DFT results

r²SCAN+rVV10 gives an O dangling bond (backed by one Hf) with F in place of the O near the interface of amorphous HfO₂ on monolayer MoS₂ (depth in a-HfO₂ = 2.0 Å, relative to interface 1) (remark: one site in one model; not checked against measurements) a passivation reaction energy (negative if exothermic) exchanging atoms with F2 molecules and O2 molecules (Fermi level at mid-gap of monolayer MoS2) of -3.23 eV.

HISS gives an O dangling bond (backed by two Hf) with F in place of the O near the interface of amorphous HfO2 on monolayer WS2 (depth in a-HfO₂ = 1.5 Å, relative to interface 2) (remark: one site in one model; not checked against measurements) a passivation reaction energy (negative if exothermic) exchanging atoms with F2 molecules and O2 molecules (Fermi level at mid-gap of monolayer WS2) of -2.59 eV.